DFT results

formula	system	theory	remark	share of the valence band maximum on layer 6 from the bottom [%]	conduction band minimum relative to the vacuum above (at M) [eV]	share of the conduction band minimum on layer 1 from the bottom [%]	share of the conduction band minimum on layer 2 from the bottom [%]	share of the conduction band minimum on layer 3 from the bottom [%]	share of the conduction band minimum on layer 4 from the bottom [%]
a 6-layer stack of BN in Ab Bc Ca Ab Bc Ab stacking	sites lettered from the bottom, anions in capitals	r2SCAN+rVV10	not checked against measurements	0.00	-1.226	1	5	17	31